First-principles data

## Mg2FeWO6 [P1]
r2SCAN+U results
ΔEf: -2.4 eV atom⁻¹

## La2Ni14Si3 (lanthanum nickel silicide) [R32, No. 155]
r2SCAN results
mass density: 8.10 g/cm3
energy above the lowest-energy combination of other phases: 50 meV/atom
cohesive energy: 4.97 eV atom⁻¹
density of states at the Fermi level: 0.72 per eV per atom

## TiSBr [P3m1, No. 156]
r2SCAN+rVV10 results
energy above the lowest-energy combination of other phases: 96 meV/atom
density of states at the Fermi level: 0.42 per eV per atom

## La2SCl2 [R-3m, No. 166]
r2SCAN+rVV10 results
ΔEf: -2.5 eV atom⁻¹

## TaCsB2O6 [Pmn21, No. 31], gap: HSE06
the Bethe-Salpeter equation (on r2SCAN's bands, from HSE06's gap) results
first optically allowed excitonic transition energy (using the HSE06 bandgap): 4.52 eV

## silver(I) nitrite (AgNO2) [Imm2, No. 44]
r2SCAN+rVV10 results
ΔEf: -0.2 eV atom⁻¹
experiment: formation enthalpy = -45 kJ/mol (orthorhombic, 298 K)

## CsB2F7 [P1, No. 1]
r2SCAN results
ε∞ (r2SCAN): 1.76

## K2CoPd2S4 (potassium cobalt palladium sulfide) [Fmmm, No. 69]
r2SCAN results
volume: 23 Å3/atom